Computed values

r²SCAN gives the (100) monoclinic TiPb3O5 surface (P21, monoclinic) a surface energy of 0.4 J/m².